Calculated properties

formula	case	method	remark	result
AlCl3 adsorbed on α-quartz SiO2(10-10) with 7.6 vicinal silanols per nm²	molecular adsorbate, areal density 0.76 nm⁻²	rev-vdW-DF2//r2SCAN+rVV10	the same calculation in r2SCAN+rVV10 missed its lab check; counts from the monomer, though the vapour can be largely dimers	adsorption energy E_ads (negative = exothermic) -1.54 eV
AlHMe2 adsorbed on hydroxylated monoclinic HfO2(-111), with 2.3 terminal OH and 2.3 bridging OH per nm²	molecular adsorbate, areal density 0.76 nm⁻²	r2SCAN+rVV10	not checked against measurements; counts from the monomer, though the vapour can be largely dimers; a bond of the surface opens	adsorption energy E_ads (negative = exothermic) -2.74 eV
Hf(OEt)4 adsorbed on hydroxylated α-Al2O3(0001), with 15.3 bridging OH per nm²	molecular adsorbate, areal density 0.73 nm⁻²	HSE06-D3//r2SCAN+rVV10	not checked against measurements; counts from the monomer, though the vapour can be largely dimers	adsorption energy E_ads (negative = exothermic) -2.10 eV
Pt(MeCp)Me3 adsorbed on Si(100)-(2×1), with one F on each dimer atom	coverage 0.85 per nm², intact	RPBE-D3//r2SCAN+rVV10	not checked against measurements	adsorption energy E_ads (negative = exothermic) -0.44 eV
SiF4/Mo(110)	-	optB88-vdW//rev-vdW-DF2	the same calculation in rev-vdW-DF2 missed its lab check	E_ads (negative if bound) -0.29 eV; E_f [HF(g)/SiH4(g)/H2(g) reference] -5.65 eV
AlHMe2 adsorbed on Ru(0001), with a quarter layer of O in hcp hollows (2×2)	coverage 0.99 per nm², intact	vdW-DF2	not checked against measurements; partly dissociated, with a bond stretched by over 18%; counts from the monomer, though the vapour can be largely dimers; at best metastable, as a reacted form is lower in r2SCAN+rVV10	adsorption energy E_ads (negative = exothermic) -2.01 eV
Ga(NMe2)3 adsorbed on amorphous InGaZnO4 with 6.9 OH per nm²	molecular adsorbate, areal density 0.86 nm⁻²	HSE06-D3//r2SCAN+rVV10	not checked against measurements; one small patch, and a learned potential made the glass; counts from the monomer, though the vapour can be largely dimers; the surface is metastable, as it has a lower form; a bond of the surface opens	adsorption energy E_ads (negative = exothermic) -2.78 eV
Si2H6 adsorbed on TiN(111) with a full monolayer of NH at the next N lattice sites	molecular adsorbate, areal density 1.08 nm⁻²	vdW-DF2	not checked against measurements; an idealized termination	adsorption energy E_ads (negative = exothermic) -0.31 eV
Mo(NMe2)4 adsorbed on β-Si3N4(0001) with 6.0 NH2 and 6.0 NH per nm²	molecular adsorbate, areal density 0.67 nm⁻²	rev-vdW-DF2//r2SCAN+rVV10	not checked against measurements	adsorption energy E_ads (negative = exothermic) -0.51 eV
CH3CCH/Rh(111)	-	r2SCAN+rVV10//rev-vdW-DF2	the same calculation in rev-vdW-DF2 missed its lab check; the slab's lower magnetic state isn't used	E_ads (negative if bound) -3.13 eV; reaction energy of formation from gaseous CH4 and gaseous H2 2.18 eV
N2 adsorbed on hydroxylated bixbyite Y2O3(111), with 3.1 bridging OH per nm²	coverage 0.52 per nm², intact	HSE06-D3//r2SCAN+rVV10	not checked against measurements	adsorption energy E_ads (negative = exothermic) -0.27 eV
O3 adsorbed on clean cubic TaN(100) (distorted)	molecular adsorbate, areal density 0.65 nm⁻²	r2SCAN+rVV10	this method missed its lab check; the thin slab distorts; the surface is metastable, as it has a lower form; at best metastable, as a reacted form is lower in r2SCAN+rVV10	adsorption energy E_ads (negative = exothermic) -6.08 eV